Compound  Space group  Case  Functional  Remark  Electron affinity (EA) [eV]  lab value
orthorhombic LaTaO4(010) surface  -  7.3 Å film  PBEsol  -  3.25  -
ordered Cd0.5Zn0.5Se(11-20) surface  R3m, rhombohedral  10.3 Å film  AM05  -  3.98  -
LaI3  R-3  sheet, 1 layer  PBE+D3(BJ)  -  3.64  -
diamond-cubic Ge  Fd-3m  (110) surface, 6.0 Å film, hydrogen-capped  PBE  -  3.61  -
ordered Cd0.5Zn0.5Te(11-20) surface  R3m, rhombohedral  4.5 Å film  PBE  -  3.34  -
wurtzite ZnSe(11-20) surface  P63mc, hexagonal  8.1 Å film  r²SCAN  -  3.45  ZnSe (F-43m): electron affinity 4.1 eV
FeC2N2Te2  C2/m, monoclinic  nanosheet, 2 layers  rev-vdW-DF2  doubtful  3.80  -
InGaSSe  R3m, rhombohedral  nanosheet, 2 layers  revPBE  -  4.50  -
HgP4(010) surface  P21/c, monoclinic  7.8 Å film  PBEsol  -  4.52  -
Ta3N5  -  slab cut parallel to the (001) plane, about 10 Å thick, with Sb for the outermost Ta  r²SCAN  -  4.42  -
In2GaAlSb4(010) surface  Cm, monoclinic  9.1 Å film  PBEsol0  -  3.48  -
B2NP(11-20) surface  R3m, rhombohedral  7.3 Å film  HSEsol  -  4.48  -